When wurtzite AlN alloyed with Gd at 8.33% of the cation sites ((0001) film at 0% biaxial strain, one quasi-random Al44Gd4N48 cell, single domain) is calculated with r2SCAN+rVV10, the clamped-ion piezoelectric constant e33 is -0.48 C/m², the internal-strain part of the piezoelectric constant e33 is 2.09 C/m² and the clamped-ion elastic constant C33 is 438 GPa.

We ran r2SCAN+rVV10 on wurtzite AlN alloyed with Be and Ge at 8.33% and 8.33% of the cation sites, respectively (stress-free, one quasi-random Al40Be4Ge4N48 cell, single domain) and found that its clamped-ion piezoelectric constant e33 is -0.45 C/m², its internal-strain part of the piezoelectric constant e33 is 1.85 C/m² and its clamped-ion elastic constant C33 is 480 GPa.

When wurtzite AlN alloyed with La at 16.7% of the cation sites ((0001) film at -2% biaxial strain, one quasi-random Al40La8N48 cell, single domain) is calculated with r2SCAN+rVV10, the clamped-ion piezoelectric constant e33 is -0.73 C/m², the internal-strain part of the piezoelectric constant e33 is 1.61 C/m² and the clamped-ion elastic constant C33 is 426 GPa.

When polar o-HfO₂ with 6.25% of the cations replaced by La and 1.56% of the O sites left vacant as compensation ((111) film at +2% biaxial strain, one quasi-random Hf30La2O63 cell, single domain, axis 1 the long one and 3 along the polarization as counted from fluorite) is calculated with r2SCAN+rVV10, the clamped-ion piezoelectric constant e33 is 0.56 C/m², the internal-strain part of the piezoelectric constant e33 is -2.11 C/m² and the clamped-ion elastic constant C33 is 418 GPa.

When wurtzite ZnO with Li on 16.7% of the cation sites and Al on 16.7% of the cation sites (stress-free, one quasi-random Zn32Li8Al8O48 cell, single domain) is calculated with r2SCAN+rVV10, the clamped-ion piezoelectric constant e33 is -0.49 C/m², the internal-strain part of the piezoelectric constant e33 is 1.81 C/m² and the clamped-ion elastic constant C33 is 319 GPa.

We ran r2SCAN+rVV10 on polar orthorhombic (Pca21) HfO₂ ((111) film at +1% biaxial strain, single domain, axis 1 the long one and 3 along the polarization as counted from fluorite) and found that its clamped-ion piezoelectric constant e33 is 0.62 C/m², its internal-strain part of the piezoelectric constant e33 is -1.96 C/m² and its clamped-ion elastic constant C33 is 445 GPa.

When polar Pca2₁ ZrO₂ with anion-site N at 3.12% and charge-compensating O vacancies at 1.56% of the O sites (stress-free, Zr32O61N2 cell, single domain, axis 1 the long one and 3 along the polarization as counted from fluorite) is calculated with r2SCAN+rVV10, the clamped-ion piezoelectric constant e33 is 0.62 C/m², the internal-strain part of the piezoelectric constant e33 is -1.88 C/m² and the clamped-ion elastic constant C33 is 426 GPa.

We ran r2SCAN+rVV10 on wurtzite AlN alloyed with Y at 33.3% of the cation sites (stress-free, one quasi-random Al32Y16N48 cell, single domain) and found that its clamped-ion piezoelectric constant e33 is -0.52 C/m², its internal-strain part of the piezoelectric constant e33 is 2.62 C/m² and its clamped-ion elastic constant C33 is 354 GPa.

When non-centrosymmetric orthorhombic ZrO₂ (Pca2_1) with a cation-site Y fraction of 12.5%, a compensating O-site vacancy fraction of 3.12% and dopant clustering on adjacent sites (stress-free, Zr28Y4O62 cell, single domain, axis 1 the long one and 3 along the polarization as counted from fluorite) is calculated with r2SCAN+rVV10 (remark: the polar phase is strongly distorted), the clamped-ion piezoelectric constant e33 is 0.50 C/m², the internal-strain part of the piezoelectric constant e33 is -0.68 C/m² and the clamped-ion elastic constant C33 is 424 GPa.

When polar orthorhombic (Pca21) ZrO₂ ((001) film at +2% biaxial strain, single domain, axis 1 the long one and 3 along the polarization as counted from fluorite) is calculated with r2SCAN+rVV10, the clamped-ion piezoelectric constant e33 is 0.62 C/m², the internal-strain part of the piezoelectric constant e33 is -2.90 C/m² and the clamped-ion elastic constant C33 is 407 GPa.

When wurtzite ZnO alloyed with Be at 8.33% of the cation sites ((0001) film at +2% biaxial strain, one quasi-random Zn44Be4O48 cell, single domain) is calculated with r2SCAN+rVV10, the clamped-ion piezoelectric constant e33 is -0.61 C/m², the internal-strain part of the piezoelectric constant e33 is 2.21 C/m² and the clamped-ion elastic constant C33 is 296 GPa.

When wurtzite AlN:Be (6.25% of cation sites) with compensating N vacancies (2.08% of N sites) (stress-free, one quasi-random Al45Be3N47 cell, single domain) is calculated with r2SCAN+rVV10, the clamped-ion piezoelectric constant e33 is -0.39 C/m², the internal-strain part of the piezoelectric constant e33 is 1.91 C/m² and the clamped-ion elastic constant C33 is 459 GPa.

We ran r2SCAN+rVV10 on polar o-Hf₀.₅Zr₀.₅O₂ with 12.5% of the cations replaced by Dy and 3.12% of the O sites left vacant as compensation (stress-free, one quasi-random Hf14Zr14Dy4O62 cell, single domain, axis 1 the long one and 3 along the polarization as counted from fluorite) (remark: functionals disagree widely) and found that its clamped-ion piezoelectric constant e33 is 0.50 C/m² and its internal-strain part of the piezoelectric constant e33 is -1.27 C/m².

When wurtzite GaN alloyed with Mg and Si at 8.33% and 8.33% of the cation sites, respectively ((0001) film at 0% biaxial strain, one quasi-random Ga40Mg4Si4N48 cell, single domain) is calculated with r2SCAN+rVV10, the clamped-ion piezoelectric constant e33 is -0.79 C/m², the internal-strain part of the piezoelectric constant e33 is 1.60 C/m² and the clamped-ion elastic constant C33 is 462 GPa.

We ran r2SCAN+rVV10 on wurtzite GaN with Gd on 16.7% of the cation sites ((0001) film at -1% biaxial strain, one quasi-random Ga40Gd8N48 cell, single domain) and found that its clamped-ion piezoelectric constant e33 is -0.94 C/m², its internal-strain part of the piezoelectric constant e33 is 1.93 C/m² and its clamped-ion elastic constant C33 is 399 GPa.

We ran r2SCAN+rVV10 on wurtzite AlN alloyed with Zn and Ge at 8.33% and 8.33% of the cation sites, respectively (stress-free, one quasi-random Al40Zn4Ge4N48 cell, single domain) and found that its clamped-ion piezoelectric constant e33 is -0.49 C/m², its internal-strain part of the piezoelectric constant e33 is 1.87 C/m² and its clamped-ion elastic constant C33 is 473 GPa.

When Sn-doped polar orthorhombic (Pca2_1) HfO₂ with Sn on 6.25% of the cation sites and uncompensated vacancies on 3.12% of the O sites (stress-free, one quasi-random Hf30Sn2O62 cell, single domain, axis 1 the long one and 3 along the polarization as counted from fluorite) is calculated with r2SCAN+rVV10, the clamped-ion piezoelectric constant e33 is 0.65 C/m², the internal-strain part of the piezoelectric constant e33 is -1.93 C/m² and the clamped-ion elastic constant C33 is 431 GPa.

When the polar Pca2₁ phase of ZrO₂ with 6.25 cat.% Al and 6.25 cat.% Ta (stress-free, one quasi-random Zr28Al2Ta2O64 cell, single domain, axis 1 the long one and 3 along the polarization as counted from fluorite) is calculated with r2SCAN+rVV10, the clamped-ion piezoelectric constant e33 is 0.61 C/m², the internal-strain part of the piezoelectric constant e33 is -2.49 C/m² and the clamped-ion elastic constant C33 is 437 GPa.

We ran r2SCAN+rVV10 on Pca2₁ Hf₀.₅Zr₀.₅O₂ with an uncompensated oxygen-vacancy concentration of 3.12% of the O sublattice ((001) film at +2% biaxial strain, one quasi-random Hf16Zr16O62 cell, single domain, axis 1 the long one and 3 along the polarization as counted from fluorite) and found that its clamped-ion piezoelectric constant e33 is 0.60 C/m², its internal-strain part of the piezoelectric constant e33 is -3.05 C/m² and its clamped-ion elastic constant C33 is 401 GPa.

When the polar Pca2₁ phase of ZrO₂ with 3.12 cat.% Sr and 6.25 cat.% Ta (stress-free, one quasi-random Zr29Ta2SrO64 cell, single domain, axis 1 the long one and 3 along the polarization as counted from fluorite) is calculated with r2SCAN+rVV10, the clamped-ion piezoelectric constant e33 is 0.65 C/m², the internal-strain part of the piezoelectric constant e33 is -2.32 C/m² and the clamped-ion elastic constant C33 is 420 GPa.

When polar orthorhombic (Pca21) ZrO2 with In on 12.5% of the cation sites and Ta on 12.5% of the cation sites (stress-free, one quasi-random Zr24In4Ta4O64 cell, single domain, axis 1 the long one and 3 along the polarization as counted from fluorite) is calculated with r2SCAN+rVV10, the clamped-ion piezoelectric constant e33 is 0.63 C/m², the internal-strain part of the piezoelectric constant e33 is -2.47 C/m² and the clamped-ion elastic constant C33 is 424 GPa.

We ran r2SCAN+rVV10 on polar orthorhombic (Pca21) ZrO2 with In on 12.5% of the cation sites and compensating vacancies on 3.12% of the O sites (stress-free, one quasi-random Zr28In4O62 cell, single domain, axis 1 the long one and 3 along the polarization as counted from fluorite) and found that its clamped-ion piezoelectric constant e33 is 0.53 C/m², its internal-strain part of the piezoelectric constant e33 is -1.95 C/m² and its clamped-ion elastic constant C33 is 408 GPa.

We ran r2SCAN+rVV10 on AlN (wurtzite), Zr content 6.25% of cation sites, compensating cation vacancies 2.08% of cation sites ((0001) film at -1% biaxial strain, one quasi-random Al44Zr3N48 cell, single domain) and found that its clamped-ion piezoelectric constant e33 is -0.48 C/m², its internal-strain part of the piezoelectric constant e33 is 2.48 C/m² and its clamped-ion elastic constant C33 is 463 GPa.

We ran r2SCAN+rVV10 on wurtzite GaN with Be on 4.17% of the cation sites and O on 4.17% of the anion sites (stress-free, one quasi-random Ga46Be2N46O2 cell, single domain) and found that its clamped-ion piezoelectric constant e33 is -0.85 C/m², its internal-strain part of the piezoelectric constant e33 is 1.70 C/m² and its clamped-ion elastic constant C33 is 465 GPa.